DFT (LDA) run on HgAlSe [No. 187] finished: volume = 24.5 Å³ per atom